4H-silicon carbide, Zn substitutional on Si (Zn_Si), 4H polytype, charge 0, spin 1, on the hexagonal site of Si, about Cs symmetry, nucleus: C with 4 Si at 1.89 to 1.90 Å, 5.43 Å from the atom with the most spin, mean of 2 alike by PBEsol on HSE06 geometries -> ¹³C Fermi contact term a 3.48 MHz, axial component b of the carbon-13 hyperfine tensor (A∥ = a + 2b) 3.99 MHz, Voronoi spin population of the atom 0.073 electrons